Simulation summary

Formula  Space group  System  Method  Result
Se$_2$F  P1, no. 1  -  rVV10  K$_0$ 21 GPa
Ta$_3$Nb$_4$ intermetallic  I4/mmm, no. 139  (110)-oriented surface, 4.6 Å thick  hybrid DFT (HSE06)  calculated energy band gap 0.00 eV
Mo$_2$AlC (molybdenum aluminum carbide)  R3m, no. 160  B replacing C, B doping level: 25%  OFR2  mean density of states in a window of roughly ±0.4 eV centred on E$_F$ 0.552 states/eV per atom
BaSr2FeO5  Immm  (010) surface, 5.8 Å film  DFT (r2SCAN)  surface formation energy 1.19 J/m2